Calculated properties

PET-OMat-S (machine-learned potential) run on intermetallic ZrTaCo4 [F-43m] finished: formation enthalpy = -0.25 eV/atom
DFT (PBEsol) run on Sc2CoSi2 (scandium cobalt silicide) [C2/m] finished: formation enthalpy = -0.91 eV/atom
MACE-MPA-0 (machine-learned potential) run on Ba4I4Te [C2/m] finished: formation enthalpy = -1.70 eV/atom
DFT (LDA) run on InAlO3 (indium aluminum oxide) [Cmc21] (remark: doubtful: it includes the strain energy of another functional's geometry) finished: formation enthalpy = -2.52 eV/atom
DFT (r2SCAN) run on La2CoGe2 (lanthanum cobalt germanide) [C2/m] finished: formation enthalpy = -0.69 eV/atom
SevenNet-l3i5 (machine-learned potential) run on BeZnHg3Te5 (beryllium zinc mercury telluride) [P1] finished: formation enthalpy = -0.27 eV/atom
PET-MAD-S 1.6 (machine-learned potential) run on intermetallic Ca4Ir [I41/amd] finished: formation enthalpy = -0.27 eV/atom
hybrid DFT (HSE06) run on Cd3Hg2SeTe4 [R3m] finished: formation enthalpy = -0.49 eV/atom
BEEF-vdW run on Ag2HgSiOTeSe2 [Cm] (remark: doubtful: it includes the strain energy of another functional's geometry) finished: formation enthalpy = -0.39 eV/atom
SOGGA run on C2GaSTi4 [P-6m2] (remark: doubtful: it includes the strain energy of another functional's geometry) finished: formation enthalpy = -1.10 eV/atom
DFT (r2SCAN) run on intermetallic PdAg8 [I4/mmm] finished: formation enthalpy = -0.04 eV/atom
DFT (LDA) run on TaNb3C4 (tantalum niobium carbide) [Pm-3m] (remark: doubtful: it includes the strain energy of another functional's geometry) finished: formation enthalpy = -0.64 eV/atom
SOGGA run on Ti4Ru8SnGe3 [Pm-3m] (remark: doubtful: it includes the strain energy of another functional's geometry) finished: formation enthalpy = -0.70 eV/atom
hybrid DFT (HSE06) run on Cd4SSeTe2 [Cm] finished: formation enthalpy = -0.64 eV/atom
DFT (r2SCAN) run on Cu8Si3Ge [I4mm] finished: formation enthalpy = 0.06 eV/atom
DFT (PBEsol) run on Gd3YSc4O12 (gadolinium yttrium scandium oxide) [Pm] finished: formation enthalpy = -3.61 eV/atom
PET-OMat-S+D3(BJ) (machine-learned potential) run on ZnTe (zinc telluride) [P63mc] finished: formation enthalpy = -0.39 eV/atom; vs measured: ZnTe (F-43m): formation enthalpy = -119.3 kJ/mol (298 K)
DFT (r2SCAN) run on intermetallic Y6MgZn3Ga2 [Cm] finished: formation enthalpy = -0.47 eV/atom
DFT (LDA) run on MgSc2Se (magnesium scandium selenide) [R-3m] (remark: doubtful: it includes the strain energy of another functional's geometry) finished: formation enthalpy = -0.80 eV/atom
DFT (r2SCAN) run on AsSbY2 [P63/mmc] finished: formation enthalpy = -1.58 eV/atom
hybrid DFT (HSE06) run on V3Cr3Ge2 (vanadium chromium germanide) [R32] (remark: doubtful: it includes the strain energy of another functional's geometry) finished: formation enthalpy = 0.04 eV/atom
hybrid DFT (HSE06) run on Ti2Se (titanium selenide) [C2/m] (remark: doubtful: it includes the strain energy of another functional's geometry) finished: formation enthalpy = -0.89 eV/atom
DFT (PBEsol) run on intermetallic BaPdInSn2 [I4mm] finished: formation enthalpy = -0.66 eV/atom
hybrid DFT (HSE06) run on BeCd4S5 (beryllium cadmium sulfide) [I-4] finished: formation enthalpy = -0.80 eV/atom